Computed values

Task: estimate the ωB97M-V/SMD//B3LYP-D4 result for Ge-Si hydrolysis aided by H2NCH2CH2NH2 (aqueous, SiGe modeled as the cluster GeH2(SiH3)-SiH3) (with 3 extra water molecules treated explicitly, 1 mol L⁻¹ etchant, direct pathway involving no adduct) (remark: this method missed its lab check; the change with temperature is unreliable; rough, as its top isn't a saddle; ωB97M-V's barriers for Ge and SiGe are far above those from measured etch rates).
Answer: Gibbs energy of activation at 80 °C taken as the largest increase from the reactants or any preceding minimum 151.2 kJ/mol and log10 of the Eyring rate constant per bond (s⁻¹) at 80 °C and 1 M etchant -9.5

Q: What does ωB97M-V/SMD//B3LYP-D4 give for the aqueous cleavage of the In-O bond of In(OH)2(H2O)-OZn(OH)(H2O)2 (a cluster model of an oxide of In, Ga, Zn or Sn, such as IGZO or ITO) by HF2⁻ (with 3 extra explicit water molecules and 1 M etchant, route where the new group first attaches to the metal) (remark: this method missed its lab check; the change with temperature is unreliable; the metal has fewer neighbors than in many solids, so may react far more easily than its film; the metal may hold too few waters; ωB97M-V's barriers on metals are below measured ones; forms with a further bridge, which can be much lower, were left out)?
A: The Gibbs energy of activation at 80 °C taken as the largest increase from the reactants or any preceding minimum is 35.8 kJ/mol and the log10 of the Eyring rate constant per bond (s⁻¹) at 80 °C and 1 M etchant is 7.6.

Task: estimate the ωB97M-V/SMD//B3LYP-D4 result for the Ta-N bond-breaking reaction in wet etching of an oxidized tantalum nitride surface (modeled as the cluster TaO(OH)2-NHTaO(OH)2) by aqueous H3PO4 (with 3 extra explicit water molecules and 1 M etchant, route where the new group first attaches to the metal) (remark: this method missed its lab check; the change with temperature is unreliable; the metal has fewer neighbors than in many solids, so may react far more easily than its film; the metal may hold too few waters; ωB97M-V's barriers on metals are below measured ones; forms with a further bridge, which can be much lower, were left out).
Answer: Gibbs free energy barrier at 80 °C (largest rise from the reactants or any preceding minimum, including off-path minima) 69.5 kJ/mol, log10 of the Eyring rate constant per bond (s⁻¹) at 80 °C and 1 M etchant 2.6, Gibbs free energy barrier at 160 °C (largest rise from the reactants or any preceding minimum, including off-path minima) 69.4 kJ/mol and log10 of the Eyring rate constant per bond (s⁻¹) at 160 °C and 1 M etchant 4.6

Q: What does ωB97M-V/SMD//B3LYP-D4 give for H3O⁺-assisted cleavage of the W–O bond by HF in water for the WO2(OH)-OWO2OH cluster model of WO3 (with 3 extra waters treated explicitly, 1 mol L⁻¹ preassembled etchant, metal first coordinates the incoming group) (remark: this method missed its lab check; the change with temperature is unreliable; the metal has fewer neighbors than in many solids, so may react far more easily than its film; the metal may hold too few waters; ωB97M-V's barriers on metals are below measured ones; forms with a further bridge, which can be much lower, were left out)?
A: The Gibbs energy of activation at 80 °C taken as the largest increase from the reactants or any preceding minimum is 49.4 kJ/mol and the log₁₀(k_TST/s⁻¹) per bond (80 °C, [preassociated etchant] = 1 M) is 5.6.

Q: What does ωB97M-V/SMD//B3LYP-D4 give for the aqueous cleavage of the Si-N bond of Si(OSiH3)(NH2)2-NHSiH3 (a cluster model of silicon oxynitride) by acid hydrolysis with H3O⁺ (3 further explicit waters, etchant at 1 mol/L, associative path) (remark: this method missed its lab check; the change with temperature is unreliable; probably overstates the barrier, as another protonated group would leave first; ωB97M-V's Si-N barriers are far below those from measured etch rates)?
A: The Gibbs energy of activation at 80 °C taken as the largest increase from the reactants or any preceding minimum is 52.6 kJ/mol, the log10 of the Eyring rate constant per bond (s⁻¹) at 80 °C and 1 M etchant is 5.1, the Gibbs energy of activation at 160 °C taken as the largest increase from the reactants or any preceding minimum is 56.4 kJ/mol and the log10 of the Eyring rate constant per bond (s⁻¹) at 160 °C and 1 M etchant is 6.2.

Q: What does ωB97M-V/SMD//B3LYP-D4 give for aqueous Si-N acid hydrolysis of Si(NH2)F2-NH2 (SiN cluster model) with H3O⁺ (3 additional explicit water molecules, 1 M etchant, associative mechanism) (remark: this method missed its lab check; the change with temperature is unreliable; another path, with a much lower barrier, may be taken instead; ωB97M-V's Si-N barriers are far below those from measured etch rates)?
A: The Gibbs energy of activation at 80 °C taken as the largest increase from the reactants or any preceding minimum is 58.1 kJ/mol, the log10 of the Eyring rate constant per bond (s⁻¹) at 80 °C and 1 M etchant is 4.3, the Gibbs energy of activation at 160 °C taken as the largest increase from the reactants or any preceding minimum is 57.6 kJ/mol and the log10 of the Eyring rate constant per bond (s⁻¹) at 160 °C and 1 M etchant is 6.0.

Q: What does ωB97M-V/SMD//B3LYP-D4 give for hydrolytic Si–N scission mediated by aqueous H2SO4 in a Si(OH)3-N(SiH3)2 cluster representing silicon nitride (with 3 extra water molecules treated explicitly, 1 mol L⁻¹ preassembled etchant, via an associative pathway) (remark: this method missed its lab check; the change with temperature is unreliable; ωB97M-V's Si-N barriers are far below those from measured etch rates)?
A: The Gibbs energy of activation at 80 °C taken as the largest increase from the reactants or any preceding minimum is 60.6 kJ/mol, the log₁₀(k_TST/s⁻¹) per bond (80 °C, [preassociated etchant] = 1 M) is 3.9, the Gibbs energy of activation at 160 °C taken as the largest increase from the reactants or any preceding minimum is 78.9 kJ/mol and the log₁₀(k_TST/s⁻¹) per bond (160 °C, [preassociated etchant] = 1 M) is 3.4.

Q: What does ωB97M-V/SMD//B3LYP-D4 give for the aqueous cleavage of the Si-N bond of Si(OH)2-NH in the ring Si(OH)2NH(SiH2NH)3 (a cluster model of silicon nitride) by HF with H3O⁺ (with 3 extra water molecules treated explicitly, 1 mol L⁻¹ preassembled etchant, via an associative pathway) (remark: this method missed its lab check; the change with temperature is unreliable; ωB97M-V's Si-N barriers are far below those from measured etch rates)?
A: The Gibbs energy of activation at 80 °C taken as the largest increase from the reactants or any preceding minimum is 39.4 kJ/mol and the log₁₀(k_TST/s⁻¹) per bond (80 °C, [preassociated etchant] = 1 M) is 7.0.

Q: What does ωB97M-V/SMD//B3LYP-D4 give for the aqueous cleavage of the Si-O bond of Si-OH at a corner of the cube Si8O12, whose other corners bear H (a cluster model of SiO2) by HF with H3O⁺ (with 3 extra water molecules treated explicitly, 1 mol L⁻¹ preassembled etchant, via an associative pathway) (remark: this method missed its lab check; the change with temperature is unreliable)?
A: The Gibbs energy of activation at 80 °C taken as the largest increase from the reactants or any preceding minimum is 83.1 kJ/mol and the log₁₀(k_TST/s⁻¹) per bond (80 °C, [preassociated etchant] = 1 M) is 0.6.

Q: What does ωB97M-V/SMD//B3LYP-D4 give for the two-HF pathway for Si–O cleavage in the Si(OSiH3)3-OH model of SiO2 in aqueous solution (with 3 extra water molecules treated explicitly, 1 mol L⁻¹ preassembled etchant, via an associative pathway) (remark: this method missed its lab check; the change with temperature is unreliable)?
A: The Gibbs energy of activation at 80 °C taken as the largest increase from the reactants or any preceding minimum is 77.5 kJ/mol and the log₁₀(k_TST/s⁻¹) per bond (80 °C, [preassociated etchant] = 1 M) is 1.4.

Task: estimate the ωB97M-V/SMD//B3LYP-D4 result for the aqueous cleavage of the Si-O bond of Si(CH3)3-OSi(OH)3 (a cluster model of a silylated oxide or low-k film) by HCl (with 3 extra waters treated explicitly, 1 mol L⁻¹ preassembled etchant, direct pathway involving no adduct) (remark: this method missed its lab check; the change with temperature is unreliable).
Answer: Gibbs energy of activation at 80 °C taken as the largest increase from the reactants or any preceding minimum 105.3 kJ/mol and log₁₀(k_TST/s⁻¹) per bond (80 °C, [preassociated etchant] = 1 M) -2.7

Task: estimate the ωB97M-V/SMD//B3LYP-D4 result for the aqueous cleavage of the Si-O bond of SiF2-O in the ring SiF2O(SiH2O)4 (a cluster model of SiO2) by water (associative pathway in pure water, 3 extra explicit H2O) (remark: this method missed its lab check; the change with temperature is unreliable).
Answer: Gibbs energy of activation at 80 °C taken as the largest increase from the reactants or any preceding minimum 51.0 kJ/mol, lg(k/s⁻¹) per bond from Eyring theory in pure H2O at 80 °C 5.3, Gibbs energy of activation at 160 °C taken as the largest increase from the reactants or any preceding minimum 65.5 kJ/mol and lg(k/s⁻¹) per bond from Eyring theory in pure H2O at 160 °C 5.1

Task: estimate the ωB97M-V/SMD//B3LYP-D4 result for the attack of NH3(aq) that breaks the Si–N bond of Si(NH2)3-NHSiH3 (a cluster representing silicon nitride) (3 additional explicit water molecules, 1 M etchant, associative mechanism) (remark: this method missed its lab check; the change with temperature is unreliable; ωB97M-V's Si-N barriers are far below those from measured etch rates).
Answer: Gibbs energy of activation at 80 °C taken as the largest increase from the reactants or any preceding minimum 122.6 kJ/mol and log10 of the Eyring rate constant per bond (s⁻¹) at 80 °C and 1 M etchant -5.3

Q: What does ωB97M-V/SMD//B3LYP-D4 give for bond-breaking attack by water, assisted by H2NCH2CH2NH2, on the Si–C bond of the low-k SiOCH model cluster Si(OSiH3)3–CH3 in the aqueous phase (3 additional explicit water molecules, 1 M etchant, associative mechanism) (remark: this method missed its lab check; the change with temperature is unreliable)?
A: The Gibbs energy of activation at 80 °C taken as the largest increase from the reactants or any preceding minimum is 165.7 kJ/mol and the log10 of the Eyring rate constant per bond (s⁻¹) at 80 °C and 1 M etchant is -11.6.

Task: estimate the ωB97M-V/SMD//B3LYP-D4 result for the aqueous cleavage of the Si-Si bond of SiH2(OH)-SiH2BH3⁻ (a cluster model of boron-doped silicon) by OH⁻ (3 additional explicit water molecules, 1 M etchant, associative mechanism) (remark: this method missed its lab check; the change with temperature is unreliable; continuum solvation is poor at so high a charge; B3LYP-D4 and ωB97M-V disagree, so the saddle may be misplaced).
Answer: Gibbs energy of activation at 80 °C taken as the largest increase from the reactants or any preceding minimum 102.0 kJ/mol and log10 of the Eyring rate constant per bond (s⁻¹) at 80 °C and 1 M etchant -2.2

Q: What does ωB97M-V/SMD//B3LYP-D4 give for H3PO4-assisted hydrolysis of the Si–N bond in the SiBN cluster model Si(OH)3-NHBH2 in aqueous solution (with 3 extra water molecules treated explicitly, 1 mol L⁻¹ etchant, direct pathway involving no adduct) (remark: this method missed its lab check; the change with temperature is unreliable; ωB97M-V's Si-N barriers are far below those from measured etch rates)?
A: The Gibbs energy of activation at 80 °C taken as the largest increase from the reactants or any preceding minimum is 103.5 kJ/mol, the log10 of the Eyring rate constant per bond (s⁻¹) at 80 °C and 1 M etchant is -2.4, the Gibbs energy of activation at 160 °C taken as the largest increase from the reactants or any preceding minimum is 118.7 kJ/mol and the log10 of the Eyring rate constant per bond (s⁻¹) at 160 °C and 1 M etchant is -1.4.